compound, symmetry, case, method, remark, result
intermediate in the aqueous oxidation of the Si-Si bond of SiH2(OH)-SiH2PH2 (a cluster model of phosphorus-doped silicon) by HO2⁻, -, "3 further explicit waters, etchant at 1 mol/L, multistep oxidation; at this point: adduct", ωB97M-V/SMD//B3LYP-D4, -, Si-Si Wiberg bond order (bond to the leaving group) 0.88; intrinsic atomic orbital charge on the central Si 0.88 e; intrinsic atomic orbital charge on the leaving Si 0.28 e
rutile TiO2 with 1 Ti replaced by Al and 1 by Ta in a supercell of 8 formula units, -, "most stable configuration found, (001)-oriented film, +2% in-plane biaxial strain, Cm symmetry, axes of the ideal rutile cell, a ≤ b", PBEsol on r²SCAN+rVV10 geometries, this method missed its lab check, optical permittivity along a 6.18; optical permittivity along b 6.18; optical permittivity along c 7.43
the gas-phase reaction BiCl2(NCO) → BiCl2 + NCO, -, -, r²SCAN-D4//PBE0-D3(BJ), not checked against measurements, bond dissociation enthalpy at 298 K 279.8 kJ/mol
gas-phase dissociation Zr(NMe2)2⁻ → Zr(NMe2)⁻ + NMe2, -, -, ωB97M-V//ωB97X-D3(BJ), not checked against measurements, dissociation energy at 0 K 3.69 eV
rutile RhO2, -, -, rev-vdW-DF2, open d shells are described poorly without a U, "highest phonon frequency, without LO-TO splitting 718 cm-1; zero-point energy 0.078 eV/atom; vibrational entropy at 298 K per mole of formula units 45.8 J/(mol K)"
the reaction WO((CH3)3CN)* → W((CH3)3CN)* + O* on W(110), -, -, harmonic transition-state theory on RPBE//rev-vdW-DF2, "a bond is so stretched that an adsorbate may be little more than its pieces; a ligand is bound by another atom than usual; the saddle has no imaginary mode on a rigid slab; the barrier may be too low, as DFT didn't follow the whole path", "log10 of the backward rate constant in s⁻¹ (300 °C, per site at unit coverages) 0.6"
polar orthorhombic (Pca21) Hf0.5Zr0.5O2 with Ca on 6.25% of the cation sites and compensating vacancies on 3.12% of the O sites, -, "(001) film at 0% biaxial strain, one quasi-random Hf15Zr15Ca2O62 cell, single domain, axis 1 the long one and 3 along the polarization as counted from fluorite", r2SCAN, not checked against measurements, elastic constant C11 342 GPa; elastic constant C22 370 GPa; elastic constant C33 376 GPa; elastic constant C23 126 GPa; elastic constant C13 109 GPa; elastic constant C12 137 GPa
tetragonal (P42/nmc) ZrO2 with Ga on 3.12% of the cation sites and Nb on 3.12% of the cation sites, -, "stress-free, one quasi-random Zr30GaNbO64 cell", HSE06, not checked against measurements, calculated band gap (counting any defect levels) 5.01 eV
AlAs, -, "substitutional C impurity at the Al site, neutral charge state, 1 unpaired electron, defect concentration 1 × 10²⁰ cm⁻³", PBEsol (partly with r²SCAN force constants) + T-matrix and Boltzmann transport, "the same calculation in r2SCAN missed its lab check; leaves out scattering by the defect's spin or reorientation; the change in the bonds probably reaches beyond the atoms calculated; from a small supercell, whose images affect the defect strongly", reduction of the lattice thermal conductivity at 300 K 35 %; added thermal resistivity at 300 K 7.7 m K/kW
RuAl, Pm-3m, "Li diffusing by the vacancy mechanism, substitutional on the Ru site, paired with V_Ru", PBEsol on r²SCAN geometries, not checked against measurements; an upper bound; activation energies built on it missed their lab check, migration barrier (in all three dimensions) 2.41 eV; top of the highest hop in which the guest moves (above the lowest guest-vacancy pair) 1.18 eV
gas-phase reaction Rh(OAc)3 + H2 → RhH(OAc)2 + AcOH, -, -, PBE0-D3(BJ), not checked against measurements, reaction enthalpy at 298 K 11.2 kJ/mol; reaction entropy at 298 K and 1 bar 59 J/(mol K)
Sn_4 cluster on α-cristobalite SiO2(101) functionalized with F at 4.9 per nm², -, "most stable cluster geometry obtained, surface reaction not included", rev-vdW-DF2, the same calculation in r2SCAN+rVV10 missed its lab check; the program warned about an electronic state; the flat form isn't level, binding energy per atom against free atoms (positive if bound) 2.39 eV
gaseous W(C6H6)(CO)2, -, name: (benzene)dicarbonyltungsten, r²SCAN-D4//ωB97X-D3(BJ), not checked against measurements, vertical ionization energy 7.07 eV; adiabatic ionization energy 6.94 eV; vertical electron affinity 1.28 eV; adiabatic electron affinity 1.57 eV; anion vertical detachment energy 1.90 eV
gaseous Mn(MeCp)(CO)3⁺, -, "doublet, cation of: tricarbonyl(methylcyclopentadienyl)manganese", ωB97X-D3(BJ), -, Hirshfeld charge on the Mn atom 0.12 e; Hirshfeld charge on the methylcyclopentadienyl ligand 0.42 e; least positive Hirshfeld charge on one carbonyl ligand 0.13 e; most positive Hirshfeld charge on one carbonyl ligand 0.17 e; Hirshfeld spin population on the Mn atom 0.93; Hirshfeld spin population on the methylcyclopentadienyl ligand -0.01
porous organosilicate glass (SiCOH) with two methyl groups to three Si (modelled as Si27C18O45H54), -, "reaction Si-O + HF → Si-F + H-O of one molecule with one Si-O bond, at one 1.64 Å bond picked for a low transition state, with the attacked Si bonded to 3 O and 1 C, and the leaving O to 2 Si at an angle of 128° to the bond", PBE0-D3(BJ) on r²SCAN+rVV10 geometries, not checked against measurements; the glass is a bond-switching model, energy of the molecule beside the bond before it reacts (relative to the free gas and the empty glass) -0.26 eV
bare α-Al2O3(0001), -, "C atom (in C4H12NSi; bonded to 3 H and Si; C-Si 1.84 Å) of the adsorbed product of the step SiMe2(NMe2)2 → SiMe2(NMe2)* + NMe2*, coverage 0.73 per nm²", r²SCAN ΔSCF on r²SCAN+rVV10 geometries, "its lab check passed, but had no case like this; the product may have lower forms", "core-level C 1s binding energy (from the vacuum level of the adsorbate-free surface, calibrated to one measured line) 288.57 eV"
interface between SiO2 and Si(001), -, "Si dangling bond (backed by three Si, a model of the Pb1 centre) with As in place of the Si near the interface, 0.7 Å from interface 2 on the Si side", HSE06, one site in one model; not checked against measurements, passivation reaction energy (negative if exothermic) exchanging atoms with grey As and Si (Fermi level at mid-gap of Si) -1.45 eV
H at an interstitial site in amorphous In-Zn oxide (In:Zn = 1:2 at. ratio), -, "mean over samples, E_F = E_c, versus ½H2", HSE06, a learned potential made the glass; not checked against measurements, "formation energy at the most stable site (charge +1) -1.30 eV; formation energy at the most stable site (charge -1, counting only the hydride at -1) 0.88 eV"
c-BN, -, "substitutional Ni impurity at the B site, most stable configuration of each charge state", HSE06, not checked against measurements, "change in formation energy at a hydrostatic volume change of -1.5% (charge -1, Fermi level at the valence band top) 365 meV; change in formation energy at a hydrostatic volume change of +1.5% (charge -1, Fermi level at the valence band top) -357 meV; change in formation energy at -2% biaxial strain in the (001) plane in the most favourable orientation (charge -1, Fermi level at the valence band top) 603 meV; change in formation energy at +2% biaxial strain in the (001) plane in the most favourable orientation (charge -1, Fermi level at the valence band top) -990 meV; change in formation energy at -1% strain under uniaxial stress along [110] in the most favourable orientation (charge -1, Fermi level at the valence band top) 111 meV"
Ge dangling bond (backed by two Si and one Ge) with added H near the interface of SiO2 on relaxed Si0.5Ge0.5(001), -, "d_int = 1.4 Å (in Si0.5Ge0.5, from interface #1)", r2SCAN, one site in one model; a lower structure may be missing; the same calculation in HSE06 missed its lab check, binding energy (positive if bound) relative to a free H atom (charge 0 before and after) 3.09 eV; binding energy (positive if bound) relative to a free H atom (Fermi level at the VBM of Si0.5Ge0.5) 3.09 eV; binding energy (positive if bound) relative to a free H atom (Fermi level at mid-gap of Si0.5Ge0.5) 3.09 eV; binding energy (positive if bound) relative to a free H atom (Fermi level at the CBM of Si0.5Ge0.5) 2.86 eV
Cu atom dissolved interstitially in amorphous Ru37Ta37N26, -, "geometry-optimized from the largest cavities, site average", PBEsol on r²SCAN geometries, not checked against measurements; a learned potential made the glass, solution energy (against bulk Cu) 1.02 eV
gaseous SbCl2(SMe), -, name: dichloro(methanethiolato)antimony, ωB97X-D3(BJ), -, Sb-Cl distance (center to ligand) 2.338 Å; Sb-S distance 2.363 Å; Cl-Sb-Cl angle 95 degrees; Cl-Sb-S angle 98 degrees
hydroxyl-covered (-111) face of monoclinic-phase HfO2 with 2.3 singly coordinated and 2.3 bridging OH species per nm², -, "reaction OH* + aniline → NHPh* + H2O, in-plane cell area 1.31 nm², pressure of the gas 10 Pa", transition-state theory on optB88-vdW//r²SCAN+rVV10, not checked against measurements; with estimated vibrations, Arrhenius activation energy of desorption of the gaseous product (250 °C) 0.96 eV; log10 of the rate constant of desorption of the gaseous product in s⁻¹ (250 °C) 7.4
"heavily niobium-doped ZnO (P63mc, 6.25% of the zinc replaced, 2.6×10²¹ dopant atoms/cm³)", -, "neutral dopants arranged periodically, fixed undoped r2SCAN cell, without spin-orbit interaction", r2SCAN, the same calculation in HSE06 missed its lab check, rise of the absorption edge (undoped host with as many electrons in rigid bands) 1.998 eV; optical effective mass (undoped host with as many electrons in rigid bands) 0.584 m_e; unscreened plasma energy (undoped host with as many electrons in rigid bands) 2.50 eV